DFT results

crystal	space group	theory	remark	mixing enthalpy with respect to Pmc21 WMoP2I2 and Pmc21 ReMoP2I2 [meV/atom]
Mo2WReP4I4	Pm, monoclinic	optB88-vdW	doubtful: the cell and its end members may not have kept one structure	-0.268